Computed values

compound  space group  functional  mean atomic volume [Å³/atom]
K2RuOsO6  R3  r²SCAN+rVV10  14.5